Crystal & Case & Functional & Remark & Tensile (+) or compressive (−) surface stress along the cell's 5.21 Å axis [N/m] & Surface stress perpendicular to the 5.21 Å cell edge (tensile positive) [N/m] & Magnitude of the surface stress f$_{xy}$ (x along the 5.21 Å cell edge) [N/m] \\
\hline
freestanding ($\bar{1}$01)-oriented monoclinic Hf$_{0.5}$Zr$_{0.5}$O$_2$ (P21/c) thin film with a thickness of 8 cation layers & hafnium and zirconium occupying alternate planes, 1 HCl added to each face of the 35 Å² cell & r²SCAN+rVV10 & not checked against measurements & 0.50 & 2.43 & 0.01 \\
antipolar o-HfO$_2$ (201) film (Pbca, freestanding, 5 cation layers thick) & indexing cell: 10.0 × 5.2 × 5.0 Å, adsorbates: none & r²SCAN+rVV10 & not checked against measurements; it may have no barrier to the lower form; only metastable & -0.83 & 6.11 & 0.08 \\